Calculated properties

Within PBEsol ΔSCF on r²SCAN geometries, the lithium-magnesium pair (Li_i–Mg_Si) in α-quartz SiO2 (P3_221) (charge -1, atom: O with 1 Si at 1.57 Å, 1 Li at 1.86 Å and 1 Mg at 1.95 Å, 1.9 Å from the defect) (remark: such values missed their lab check) is found to have a core-level O 1s binding-energy shift (relative to the perfect crystal) of -2.61 eV.